According to r2SCAN+rVV10, one He atom in a-Al2O3 (at the transition state in the bottleneck of one simulation cell, within a ring of 4 Al and 4 O, centered 1.91 Å from the nearest atom of the unperturbed glass, shortest contact He···O 2.05 Å) (remark: a learned potential made the glass) has a highest harmonic frequency of the guest (host atoms fixed) of 790 cm-1 and a 2nd largest harmonic wavenumber of the guest species with the host immobilized of 690 cm-1.
At the r2SCAN+rVV10 level, one NH3 molecule in densified non-crystalline SiO2 (at the transition state in the bottleneck of one simulation cell, within a ring of 8 Si and 8 O, centered 1.9 Å from the nearest atom of the unperturbed glass, shortest contact H···O 1.99 Å) (remark: the glass is a bond-switching model) shows a highest harmonic frequency of the guest (host atoms fixed) of 3630 cm-1, a 2nd largest harmonic wavenumber of the guest species with the host immobilized of 3590 cm-1, an ω_harm of the guest (3rd highest mode, fixed host) of 3440 cm-1, a 4th highest harmonic vibrational wavenumber of the guest in the rigid glass of 1660 cm-1, a 5th highest harmonic vibrational wavenumber of the guest in the rigid glass of 1620 cm-1 and a 6th highest harmonic vibrational wavenumber of the guest in the rigid glass of 1140 cm-1.
At the r2SCAN+rVV10 level, one Ar atom in hydrogenated amorphous silicon carbonitride (SiCN:H) with 39% H (modelled as Si36N22C28H54) (at one cell's bottleneck, centred 2.05 Å from the nearest atom of the undisturbed glass, closest contact Ar to H 2.21 Å, at the transition state) (remark: the glass is a bond-switching model) shows a highest harmonic frequency of the guest (host atoms fixed) of 210 cm-1 and a 2nd largest harmonic wavenumber of the guest species with the host immobilized of 140 cm-1.
At the r2SCAN+rVV10 level, one CH4 molecule in hydrogenated amorphous silicon carbonitride (a-SiCN:H, 21 at.% H, Si46N32C26H28 cell) (guest stationary in the most stable position of one cell, its centre 2.3 Å from the nearest atom of the empty glass, nearest guest–host pair H–H at 1.98 Å) (remark: the glass is a bond-switching model; for the intact gas, which may also react with the glass) shows a highest harmonic frequency of the guest (host atoms fixed) of 3150 cm-1, a 2nd largest harmonic wavenumber of the guest species with the host immobilized of 3120 cm-1, an ω_harm of the guest (3rd highest mode, fixed host) of 3110 cm-1, a 4th highest harmonic vibrational wavenumber of the guest in the rigid glass of 2990 cm-1, a 5th highest harmonic vibrational wavenumber of the guest in the rigid glass of 1540 cm-1 and a 6th highest harmonic vibrational wavenumber of the guest in the rigid glass of 1520 cm-1.
According to r2SCAN+rVV10, one Ar atom in a-Al3O3N (static structure, most stable location in one simulation box, center-to-nearest-atom distance in undisturbed glass: 2.14 Å, shortest contact: Ar···Al 2.49 Å) (remark: a learned potential made the glass; bonds of the glass change) has a highest harmonic frequency of the guest (host atoms fixed) of 310 cm-1, a 2nd largest harmonic wavenumber of the guest species with the host immobilized of 230 cm-1 and an ω_harm of the guest (3rd highest mode, fixed host) of 100 cm-1.
According to r2SCAN+rVV10, one CO2 molecule in methyl-terminated OSG (SiCOH) with Me/Si ≈ 0.33 (Si30C10O55H30 cell) (static structure, most stable location in one simulation box, center-to-nearest-atom distance in undisturbed glass: 2.87 Å, shortest contact: O···H 2.83 Å) (remark: the glass is a bond-switching model) has a highest harmonic frequency of the guest (host atoms fixed) of 2410 cm-1, a 2nd largest harmonic wavenumber of the guest species with the host immobilized of 1350 cm-1, an ω_harm of the guest (3rd highest mode, fixed host) of 650 cm-1, a 4th highest harmonic vibrational wavenumber of the guest in the rigid glass of 630 cm-1, a 5th highest harmonic vibrational wavenumber of the guest in the rigid glass of 130 cm-1 and a 6th highest harmonic vibrational wavenumber of the guest in the rigid glass of 80 cm-1.
According to r2SCAN+rVV10, one H2O molecule in amorphous La2O3 (at one cell's lowest site, centred 2.64 Å from the nearest atom of the undisturbed glass, closest contact H to O 1.54 Å, at rest) (remark: a learned potential made the glass; for the intact gas, which may also react with the glass; a structure isn't fully relaxed) has a 7th highest harmonic vibrational wavenumber of the guest in the rigid glass of 300 cm-1, a 8th highest harmonic vibrational wavenumber of the guest in the rigid glass of 250 cm-1 and a 9th highest harmonic vibrational wavenumber of the guest in the rigid glass of 230 cm-1.
According to r2SCAN+rVV10, one Xe atom in SiO2 (amorphous, Si:OH = 6:1, model formula Si36O75H6) (static structure, most stable location in one simulation box, center-to-nearest-atom distance in undisturbed glass: 2.97 Å, shortest contact: Xe···O 3.22 Å) (remark: the glass is a bond-switching model) has a highest harmonic frequency of the guest (host atoms fixed) of 90 cm-1, a 2nd largest harmonic wavenumber of the guest species with the host immobilized of 60 cm-1 and an ω_harm of the guest (3rd highest mode, fixed host) of 50 cm-1.